At the PBE level, a (100) thin film of nickel monosilicide (about 10 Å thick, with Ge for the outermost Si) shows a density of states within about 0.2 eV of the Fermi level of 0.439 states/eV per atom.